DFT results

With r2SCAN+rVV10, we obtain for Lu-substituted wurtzite GaN (8.33% cation-site substitution) ((0001) film at +1% biaxial strain, one quasi-random Ga44Lu4N48 cell) a calculated density of 6.481 g/cm3, an effective polar-mode frequency perpendicular to the c-axis of 530 cm^-1 and an effective polar phonon frequency along c of 497 cm^-1. With r2SCAN+rVV10, we obtain for monoclinic (P21/c) HfO2 with Er on 6.25% of the cation sites and compensating vacancies on 1.56% of the O sites (clamped to the polar phase's (001) plane at +2% biaxial strain, in its own lowest orientation, one quasi-random Hf30Er2O63 cell) a calculated density of 9.985 g/cm3 and an effective polar phonon frequency ω$_{eff}$ of 342 cm^-1.